Ti3VC4 (space group Pm-3m); HSE06 (remark: doubtful: it includes the strain energy of another functional's geometry); TiC–VC mixing energy (Fm3̄m endmembers as reference) 5.585 meV per atom